First-principles data

Within HISS, P_In near the Al2O3/In-terminated InP(001) interface (interface 1, upper (001) surface of InP, cation-terminated, adjoining Al2O3: site 0.9 Å within InP, bonded to 2 O + 2 P) (remark: one site in one model; includes a wider rearrangement of the stack; the same calculation in HSE06 missed its lab check) is found to have a transition level above valence band of InP (+2/0) of 1.30 eV.